formula, space group, functional, remark, "E_mix (ref. MgC2 and SrC2, both C2/m) [meV atom⁻¹]"
SrMg3C8, "Cm, No. 8", r2SCAN+D4, doubtful: it includes the strain energy of another functional's geometry, 66.78